Calculated properties

Within scalar-relativistic ωB97M-V, an isolated pair of neutral S and Cr atoms (lowest electronic state found, relative to the separate atoms) (remark: not checked against measurements) is found to have a pair potential V(r) at r = 1.1 Å of 40.67 eV, a pair potential V(r) at r = 1.2 Å of 25.48 eV, a pair potential V(r) at r = 1.3 Å of 15.10 eV, a pair potential V(r) at r = 1.4 Å of 8.299 eV, a pair potential V(r) at r = 1.5 Å of 3.856 eV and a pair potential V(r) at r = 1.6 Å of 1.039 eV. Within DFT-r2SCAN, a Ga atom (bonded to 4 O; 3.89 Å from the defect) at an O vacancy (charge +2; the missing O was bonded to 2 In, 1 Ga and 1 Zn; nearest metals In at 2.2 Å, Ga at 2.3 Å, In at 2.3 Å, Zn at 2.9 Å and Zn at 3.4 Å) in amorphous indium gallium zinc oxide with an atomic ratio of In:Ga:Zn = 2:1:3 (remark: such values missed their lab check; a learned potential made the glass; includes a lasting rearrangement of the glass) is found to have a C_Q(⁷¹Ga) of 21.6 MHz and an EFG tensor asymmetry of 0.62. the reaction CO* → C* + O* on Rh(111) precovered with 4.0 CHC per nm² (1.01 nm² surface supercell) was studied in RPBE//rev-vdW-DF2 (remark: the surface itself rearranges; the barrier may be too high, as the path starts above the reactants' lowest state; the layer rearranges into a higher form than its reference, and a lower one may exist), where its intrinsic activation energy of the surface step, from the adsorbed reactant equals 3.75 eV. P on O's site in HfSiO4 (I41/amd) was studied in G₀W₀@r²SCAN + r²SCAN relaxation energies (remark: the host's gap may be too narrow; not converged with the cell's size; not checked against measurements), where its trap level Et − Ev (+/0) equals 3.85 eV and its trap level Et − Ev (0/-) equals 4.51 eV.